First-principles data

crystal & symmetry & system & method & result \\
\hline
Ag1 Ba2 Si1 & - & (11$\bar{2}$0)-oriented slab, thickness ≈ 9 Å, indices referred to the ordered cell, Cu substituted for the outermost Ag & r²SCAN & maximum local spin moment 0.043 μ_B \\
LuH2O2Cl & P21/m & - & DD-PBE0 & calculated largest energy gap near the Fermi level 7.682 eV; calculated ε(lowest unoccupied) − ε(highest occupied) 7.682 eV \\
Al3 Ga5 N5 P3 & P3m1 & Ge-on-Ga substitution (Ge$_{Ga}$) (site 4 of 5), site fraction 1/15 & PET-MAD-S 1.6 (machine-learned potential) & substitutional energy 0.8 eV \\
rhombohedral BaBiO$_3$ & R$\bar{3}$ & Sr-on-Ba substitution (Sr$_{Ba}$), site fraction 1/6 & PET-OMat-S (machine-learned potential) & substitutional energy 0.1 eV \\